Calculated properties

Task: estimate the r2SCAN+rVV10 result for LiTl2InCl6 (I4/m).
Answer: ΔEf -1.5 eV atom⁻¹

Task: estimate the r2SCAN result for brownmillerite-type Ca2Al2O5.
Answer: mean atomic volume 11 Å³ per atom

Q: What does HSE06 give for ArHgAs4O6 (P6/mmm)?
A: The calculated smallest direct gap is 2.49 eV.

Task: estimate the PBE result for rock-salt YAs.
Answer: magnetization M 0.0 μB/atom

Q: What does PBE give for the (10-12) surface of BaCu2 (P6/mmm)?
A: The surface energy γ is 0.6 J/m2.

Q: What does PBEsol give for the MgZn3Se4-on-Ga3InAs4 stack (Ga3InAs4 strain +0.4%, cation-first sequence)?
A: The absolute barrier strain is 1.42 %.

Task: estimate the r2SCAN result for DyRuSi (P4/nmm).
Answer: mean atomic volume 19 Å³ per atom

Q: What does PBE give for the (103) surface of Ti2Rh (I4/mmm)?
A: The surface energy γ is 2.0 J/m2.

Task: estimate the BEEF-vdW, with faces that a learned potential relaxed and DFT didn't result for CsYCu2P2 (P-3m1) (face: (0 0 1)).
Answer: nanoparticle formation energy ΔEf at a size of 5 nm, using slab models relaxed only with a machine-learned interatomic potential -0.595 eV atom⁻¹

Q: What does r2SCAN give for the (321) surface of Be4P6N12S (I-43m) (remark: may be polar)?
A: The surface energy γ is 2.1 J/m2.

Task: estimate the r2SCAN result for the (103) surface of Ir3In2Ga2 (P4/mmm).
Answer: surface energy γ 1.2 J/m2

Task: estimate the HSE (25% exact exchange in Si, 33% in Ge) result for Ga-doped Ge (10^20.45 cm⁻³) grown at 600 °C.
Answer: acceptor ionization energy EA 0.00983 eV

Q: What does HSE06 give for La2C2Te (C2/m)?
A: The calculated VBM–CBM gap is 0.0 eV.

Q: What does r2SCAN give for NaAgO2 (C2/m)?
A: The mean atomic volume is 13 Å³ per atom.

Task: estimate the r2SCAN result for Pr6Pd13Cd4 (Im-3m).
Answer: calculated density 9.35 g/cm3, signed distance to the hull of all other phases (positive above) -47 meV per atom and total density of states (TDOS) at EF 0.30 per eV per atom

Task: estimate the PBE result for CaAu (Pnma).
Answer: magnetization M 0.0 μB/atom

Q: What does r2SCAN+rVV10 give for cubic perovskite PbZrO3?
A: The electron DOS mass is 0.63 mₑ, the smallest principal value of the conduction-band effective mass tensor is 0.30 mₑ, the effective electron mass mn* in the direction of largest mass is 0.30 mₑ, the energy of the next band above the CBM at the same k-point, relative to the CBM is 1.47 eV, the hole DOS mass is 8.30 mₑ and the minimum eigenvalue of the hole effective-mass tensor is 1.61 mₑ.

Q: What does HSE06 give for K2NiF4-type Rb2ZnF4?
A: The calculated smallest direct gap is 7.95 eV.

Task: estimate the r2SCAN result for ZrO2: monoclinic ZrO2 with 3 O removed, in charge state +1, structure b2327a.
Answer: E − E_start -0.72 eV

Task: estimate the r2SCAN+D4 result for Mo3N2S6 (Amm2).
Answer: calculated density 3.36 g/cm3 and signed distance to the hull of all other phases (positive above) 35 meV per atom

Q: What does PBE give for Sb2S3 (P-3m1)?
A: The ΔEf is -0.2 eV atom⁻¹.
When Sb2S3 (amorphous, orange) is measured, the formation enthalpy is -147.3 kJ/mol (298 K).

Task: estimate the r2SCAN+rVV10 result for Tl5OBr3 (I4/mcm).
Answer: calculated density 7.56 g/cm3, signed distance to the hull of all other phases (positive above) 75 meV per atom and cohesive energy 2.91 eV atom⁻¹

Task: estimate the r2SCAN+rVV10 result for the (110) surface of SrCaPdO3 (Imm2).
Answer: surface energy γ 1.2 J/m2

Task: estimate the r2SCAN result for the (112) surface of LaGa2 (I41/amd).
Answer: vacuum work function 3.6 eV

Task: estimate the r2SCAN result for spinel Y2ZnS4.
Answer: magnetization M 0.0 μB/atom

Q: What does r2SCAN give for TlI (Fm-3m)?
A: The magnetization M is 0.0 μB/atom.

Q: What does HSE06 give for Tl2CdCl4 (Fd-3m)?
A: The calculated smallest direct gap is 3.70 eV.

Task: estimate the PBE result for CsRuGe (P4/nmm).
Answer: calculated density 4.32 g/cm3, cohesive energy 3.80 eV atom⁻¹ and total density of states (TDOS) at EF 0.65 per eV per atom

Task: estimate the HSE (32% exact exchange) with Kumagai-Oba charge correction result for Al20Ga26In2N48:O at a strain of +1.5%.
Answer: depth of E(+/−) -0.131 eV and photoionization energy 0.904 eV

Task: estimate the r2SCAN result for the (001) surface of PdTlPb (Fmmm).
Answer: surface energy γ 0.5 J/m2

Task: estimate the VASP (PBEsol, Makov-Payne) result for three-coordinated vacancy in the HfO2 layer of a HfO2 (5 nm)/SiO2 (3.5 nm) stack.
Answer: binding energy (BE) 0.000 eV, memory window ΔVth 4.18 V, log10 of the retention time in seconds 8.47 and common logarithm of the time to erase in seconds -0.384

Task: estimate the DFT code (PBEsol) result for Si: the Si(001) surface with 1 N and 3 H added, structure 708f50.
Answer: E − E_start 0.66 eV